(Zn, Si)-codoped w-AlN with Zn on 25% and Si on 25% of cation sites, σ = 0, single SQS configuration, Al₂₄Zn₁₂Si₁₂N₄₈
functional: r2SCAN
remark: the same calculation in r2SCAN+rVV10 missed its lab check
electromechanical coupling coefficient k_t²: 3.0 %

NF₂ + Br channel of gas-phase NF₂Br dissociation
functional: r2SCAN-D4//ωB97X-D3(BJ)
remark: not checked against measurements
0 K bond dissociation energy: 1.02 eV

zinc-blende GaAs (F-43m), Ru on Ga's site, charge +1, atom: Ga with 4 As at 2.45 to 2.50 Å, 4.0 Å from the defect
functional: r2SCAN
ground-state Bader charge of Ga: 0.65 e
change in Ga Bader charge relative to the perfect crystal: -0.02 e

CH₄* dissociation to CH₃* + H* at the (321) surface of molybdenum
functional: optB88-vdW//rev-vdW-DF2
remark: the same calculation in rev-vdW-DF2 missed its lab check
activation barrier relative to the adsorbed reactant: 0.62 eV
transition-state level on the energy profile, with the gas-phase reactant as zero: 0.37 eV